Task: estimate the DFT-HSE06 result for neutral oxygen in an interstitial position in monoclinic potassium cadmium nitride (K2CdN12) in C2/m (45-atom cell, from the pure elements) (remark: doubtful: it includes the strain energy of another functional's geometry).
Answer: formation energy -0.24 eV

Task: estimate the DFT-r2SCAN result for hexagonal V4C2PS in P-6m2.
Answer: density of states within about 0.4 eV of the Fermi level 0.579 states/eV per atom

Task: estimate the DFT-r2SCAN result for the (001) surface of HfVO4 in P21/c (4.9 Å film).
Answer: magnetic moment 0.17 μB per atom

Task: estimate the DFT-HSE06 result for a neutral antimony-on-arsenic antisite defect in orthorhombic ordered Ga0.5Al0.5As0.25Sb0.75 in Pmm2 (32-atom cell, from the pure elements) (remark: doubtful: it includes the strain energy of another functional's geometry).
Answer: formation energy 0.48 eV